We ran r2SCAN+rVV10 on LiNi5P (P4/mmm) and found that its density of states N(E) averaged over approximately E_F ± 0.2 eV is 0.812 states/eV per atom, its spin polarization near E_F is -58.26 % and its maximum spin magnetic moment on a single atom is 0.496 μ_B.